| compound | theory | remark | energy of the defect at the boundary minus that of the same defect in bulk TiN [eV] |
|---|---|---|---|
| diffusion of the pair of substitutional Cu and a vacancy on N sites along the Σ5 (310)[001] symmetric tilt grain boundary in rock-salt TiN | r²SCAN | not checked against measurements | -4.41 |